First-principles data

non-crystalline In–Ga–Zn oxide with [In]:[Ga]:[Zn] = 2:1:1, O atom (bonded to 2 In and 2 Ga; 3.88 Å from the defect) at interstitial H (charge -1; as a hydroxyl; nearest metals In at 2.8 Å, In at 2.8 Å, In at 2.9 Å, In at 3.0 Å and In at 3.1 Å) / LAK on r2SCAN geometries (remark: such values missed their lab check; a learned potential made the glass; it may ionize in a larger cell; metals trap two of the electrons, and in HSE06 such forms are almost never as stable as charge +1; includes a lasting rearrangement of the glass) / quadrupole coupling C_Q of ¹⁷O -3.38 MHz
gaseous BClBr⁺, singlet, cation of: bromochloroboron / ωB97X-D3(BJ) / B-Cl distance 1.613 Å / B-Br distance 1.759 Å / Br-B-Cl angle 180 degrees
gaseous Si(CH2Ph)Cl3⁺, doublet, cation of: (benzyl)trichlorosilane / ωB97X-D3(BJ) / lowest Hirshfeld spin population on one Cl atom 0.01 / highest Hirshfeld spin population on one Cl atom 0.02
isolated Zn⁰–Tl⁰ atom pair, head-on impact, CM-frame energies, lowest electronic state obtained / scalar-relativistic CCSD(T) (remark: not checked against measurements; lacks spin-orbit coupling, which matters here) / distance of closest approach (at 1 eV) 2.194 Å / distance of closest approach (at 3 eV) 1.971 Å / distance of closest approach (at 10 eV) 1.694 Å / distance of closest approach (at 30 eV) 1.435 Å / distance of closest approach (at 100 eV) 1.159 Å
cubic Rh (Fm-3m, no. 225), under (110)[001] shear, all other stress components relaxed / r2SCAN (remark: run without spin, though a magnetic state lies lower at the highest stress) / volume change (at 1.4% shear strain) 0.0 % / volume change (at 3.5% shear strain) 0.1 % / volume change (at 7% shear strain) 0.5 % / volume change (at 10.5% shear strain) 1.1 %
rutile TiO2/GeO2 (001) superlattice, 2/1 cation-plane stacking, zero stress, P21/c symmetry / r2SCAN+rVV10 (remark: not checked against measurements) / computed band gap 1.75 eV
hydrogen-passivated germanium (001) surface with 2×1 periodicity, reaction Si2H6(g) + H* → SiH3* + SiH4(g) (exchange with a surface group; the two bonds swap partners) at a surface Ge atom, periodic surface cell, 2.56 nm² / HSE06-D3(BJ)//r2SCAN+rVV10 (remark: not checked against measurements) / activation barrier (from the adsorbed state) 2.24 eV / transition-state energy (relative to the separated reactants) 1.68 eV / reverse barrier (from the adsorbed products) 2.47 eV / overall barrier (largest rise from any state to a later one, desorption included) 2.24 eV
3C-CSi (F-43m, no. 216), point defect Au_C, charge state +3, free-carrier scattering neglected / PBEsol (partly with r2SCAN force constants) + T-matrix and Boltzmann transport (remark: the same calculation in r2SCAN missed its lab check on dopants that give free carriers; the defect's scattering is probably a little low; rough, as it's largely extrapolated to long waves; from a small supercell, whose images affect the defect strongly) / lattice thermal conductivity at 300 K (1e21 defects/cm³) 34.4 W/(m K)
tellurium-alloyed rutile TiO2 containing 4 Te in place of Ti per 8 formula units, single stress-free SQS cell, P1 / r2SCAN+rVV10 (remark: not checked against measurements; functionals give different forms of the rutile cell) / mean bond length of Ti 1.905 Å / shortest bond of Ti 1.729 Å / effective coordination number of Ti 4.5 / largest displacement of Ti from its ideal site 0.38 Å / mean bond length of Te 1.976 Å / shortest bond of Te 1.875 Å
gas-phase reaction Mo(O)HBr2 → MoOBr + HBr / ωB97M(2)//PBE0-D3(BJ) (remark: not checked against measurements; the saddle lies below the separated products; the products need a change of spin) / activation enthalpy at 298 K (one step) 219.5 kJ/mol
dissociative electron ionisation of an isolated InH3 molecule giving neutral InH2, H⁺ and 2 outgoing electrons / ωB97M-V//ωB97X-D3(BJ) (remark: not checked against measurements) / thermochemical threshold energy at 0 K 16.52 eV
trigonal Al3Pt2 (P-3m1, no. 164), point defect Al_i / r2SCAN / relaxation volume (180-site supercell) 5.8 Å³ / distance from the defect atom to the nearest Al atom 2.71 Å / Bader charge of the Al defect atom 1.78 e
anatase TiO2 with 1 Y for Ti and 1 interstitial H in 16 formula units, lowest arrangement found, stress-free, space group Pm / r2SCAN+rVV10 (remark: not checked against measurements) / share of O in the valence band edge 0.96 / share of Ti in the conduction band edge 0.97
amorphous SiO2 surface bearing 4.1 OH groups per nm², reaction Ru(tmm)(CO)3 → Ru(tmm)(CO)2* + CO (Ru(tmm)(CO)3 = tricarbonyl(trimethylenemethane)ruthenium) at a full inhibitor layer of HCOOH (bound by HCOOH + OH* → CHO2* + H2O; 4.1 per nm²), simulation cell cross-section 1.45 nm² / rev-vdW-DF2//r2SCAN+rVV10 (remark: not checked against measurements; one patch of a glass that a learned potential made; the slab has a lower form) / reaction energy (from the separated reactants to the adsorbed products) 1.28 eV
YRh3C (Pm-3m), r2SCAN structure / HSE06 + Boltzmann transport with a constant relaxation time (remark: the same calculation in r2SCAN missed its lab check on Hall coefficients for a constant mean free path; the mean Hall coefficient's sign depends on the scattering that is assumed) / ordinary weak-field Hall coefficient at 295 K (negative if electron-like) 37.0 ×10⁻¹⁰ m³/C
otherwise clean GaN(11-20), reaction H2O(g) + H* → OH* + H2(g) (exchange with a surface group; the molecule's H atom bonds to the surface group's H atom, and the rest of the molecule stays on the surface) at a surface Ga atom, slab area 1.14 nm² per cell / r2SCAN+rVV10 (remark: not checked against measurements) / adsorption energy before reaction (negative if bound) -1.78 eV / reaction energy (from the separated reactants to the separated products) -0.58 eV / reaction energy (from the separated reactants to the adsorbed products, before desorption) -0.74 eV / desorption energy of the gaseous product 0.16 eV
gaseous NHiPr⁺, singlet, rearranged, cation of: isopropylaminyl radical / ωB97X-D3(BJ) / shortest C-H distance 1.089 Å / shortest C-C distance 1.483 Å / shortest C-N distance 1.290 Å / shortest N-H distance 1.014 Å
O vacancy near the Al2O3/cation-terminated In0.5Ga0.5As(001) interface, 5.8 Å into the amorphous Al2O3 from interface 2, the lower cation-terminated (001) face of In0.5Ga0.5As against Al2O3, at a site bonded to 3 Al / HISS (remark: one site in one model; a nearby site is lower; a lower state of another sort isn't counted; not converged with the cell's size; a lower structure may be missing; the same calculation in HSE06 missed its lab check) / effective correlation energy U (charge +1) -0.03 eV
hydroxylated α-Al2O3(0001) slab carrying 15.3 bridging OH groups per square nanometer of surface, F atom (bonded to Mo; accepting an H bond from O; one of 5 alike) of intact adsorbed MoF6, θ = 0.73 nm⁻² / r2SCAN on r2SCAN+rVV10 geometries (remark: a bond of the surface opens) / Bader charge of F (ground state) -0.60 e / range of the initial-state F 1s shifts over the like atoms (highest less lowest) 0.31 eV
non-crystalline In–Ga–Zn oxide with [In]:[Ga]:[Zn] = 1:3:2, In atom (bonded to 5 O at 2.06 to 2.32 Å), quenched sample no. 1, free of defects / r2SCAN (remark: such values missed their lab check, which had only other elements; a learned potential made the glass) / quadrupole coupling C_Q of ¹¹⁵In 403 MHz / field-gradient asymmetry η 0.20
Zn/Zr co-substituted wurtzite AlN with cation-site fractions of 16.7% Zn and 16.7% Zr, (0001) film, 0% biaxial strain, one Al32Zn8Zr8N48 SQS / HSE06 on r2SCAN+rVV10 geometries (remark: this method missed its lab check) / computed band gap (counting any defect levels) 2.98 eV
gaseous Rh(OH)3, name: trihydroxorhodium / ωB97M-V//ωB97X-D3(BJ) (remark: not checked against measurements) / vertical ionization energy 9.43 eV / adiabatic ionization energy 9.21 eV / vertical electron affinity 0.93 eV / adiabatic electron affinity 2.24 eV / anion vertical detachment energy 2.99 eV
clean Ru(0001), H2O adsorbed on a full inhibitor layer of acetic acid (bound by AcOH → C2H3O2* + ½ H2; 7.6 per nm²), simulation cell cross-section 1.57 nm² / r2SCAN+rVV10 (remark: includes a rearrangement of the surface) / change in the cell's dipole moment on adsorption (positive if its positive end points outward) 0.07 e Å / change in work function on adsorption -0.08 eV / zero-point correction to the adsorption energy 0.14 eV / harmonic entropy of adsorption (250 °C, 1 bar) -167 J/(mol K)
fluorinated β-Ga2O3(010), with 11.6 F per nm², reaction Ga* + 3 F* + H2(g) → Ga vacancy + GaHF2(g) + HF(g) at a top Ga atom (originally bonded to 3 F and 2 O), 1.37 nm² cell / HSE06-D3(BJ)//r2SCAN+rVV10 (remark: r2SCAN+rVV10 missed its lab check on which materials etch; the surface is metastable, as it has a lower form) / overall reaction energy per atom removed 4.54 eV
non-crystalline In–Ga–Zn oxide with [In]:[Ga]:[Zn] = 1:3:6, O atom (neighbours Zn at 1.98 Å (which has 4 O), Zn at 2.01 Å (3 O), Zn at 2.03 Å (4 O), In at 2.09 Å (4 O)), quenched structure 1, no defects, broadening of 1 eV, energy axis shifted so the ZnO peak matches experiment / r2SCAN with a full core hole (remark: not checked against measurements; a learned potential made the glass) / peak cross-section of the O K-edge absorption (1st of 4 peaks) 0.92 Mb / peak cross-section of the O K-edge absorption (2nd of 4 peaks) 1.16 Mb / peak cross-section of the O K-edge absorption (3rd of 4 peaks) 0.39 Mb / peak cross-section of the O K-edge absorption (4th of 4 peaks) 0.34 Mb
tetragonal SrTiO3 (I4/mcm), vacancy of O next to a vacancy of Ti, charge -1, spin 1/2, on the O site with 4 Sr and 2 Ti at a mean 2.49 Å, about C1 symmetry, nucleus: O with 2 Ti at 1.88 to 2.08 Å and 2 Sr at 2.74 to 2.75 Å, 2.32 Å from the atom with the most spin / HSE06 (remark: this charge is never the stable one; some of the distortion may be the host's own) / net p spin on the atom (in its PAW sphere) 0.210 electrons
Ti-doped polar orthorhombic HfO2 (Pca2₁) with Ti on 6.25% of cation sites, (001) film, -3% biaxial strain, one Hf30Ti2O64 SQS, lowest-barrier unconstrained switching path found, 32 f.u. / HSE06 on r2SCAN+rVV10 geometries / computed band gap (at the transition state) 4.75 eV
a-SiOC (9 at.% C, H-free, Si42C10O64 supercell), reaction Si-C + H2 → Si-H + H-C of one molecule with one Si-C bond, single typical site, bond length 1.92 Å, target Si coordination: 2 O and 2 C, leaving C coordination: 4 Si, angles to the bond at C: 100°, 110°, 113° / PBE0-D3(BJ) on r2SCAN+rVV10 geometries (remark: barely checked against measurements; the glass is a bond-switching model; other bonds change too; probably about 0.2 eV too low, to judge by coupled cluster on molecules) / transition-state energy (relative to the free gas and the empty glass) 2.98 eV / activation barrier (from the molecule's lowest state beside the bond) 1.66 eV
Al3Hf (I4/mmm), C on Al's site, the 2b Al site, D022 structure / r2SCAN / relaxation volume (256-site supercell) -7.9 Å³ / distance from the defect atom to the nearest Hf atom 2.34 Å / Bader charge of the C defect atom -1.62 e
N_O in low-density a-InGaZnO4 (5.24 g/cm³), on a threefold O site with Ga (1.81, 1.86 Å) and Zn (2.00 Å) neighbors in the defect-free host, Fermi energy at the conduction band edge, with respect to ½N2 and ½O2 / HISS (remark: a learned potential made the glass; not checked against measurements, and a related check on crystals missed; a single hole may be bound too weakly; one site in one model) / formation energy (charge 0) 4.63 eV
non-crystalline In–Ga–Zn oxide with [In]:[Ga]:[Zn] = 2:1:2, Ga atom (bonded to 4 O; 3.80 Å from the defect) at interstitial H (charge -1; as H on metal; nearest metals Zn at 1.6 Å, Zn at 1.7 Å, Ga at 2.8 Å, Zn at 3.3 Å and Ga at 3.3 Å) / r2SCAN (remark: not checked against measurements; a learned potential made the glass; usually not the lowest form at this charge; without the cell's charged background, about 0.2 eV higher per unit of positive charge; with the core hole its sign may differ) / initial-state Ga 1s binding-energy shift (relative to its element's mean in the defect-free film) -0.23 eV / initial-state Ga 1s binding-energy shift (relative to the same atom without the defect) 0.00 eV
gaseous SnH2(PMe3), name: dihydrido(trimethylphosphine)tin / binary-encounter-Bethe (BEB) theory on Hartree-Fock orbitals with an ωB97M-V threshold (remark: not checked against measurements) / total electron-impact ionization cross section at 50 eV 17.4 Å² / total electron-impact ionization cross section at 70 eV 17.5 Å² / total electron-impact ionization cross section at 100 eV 16.4 Å² / total electron-impact ionization cross section at 200 eV 12.3 Å² / total electron-impact ionization cross section at 500 eV 6.91 Å² / total electron-impact ionization cross section at 1000 eV 4.12 Å²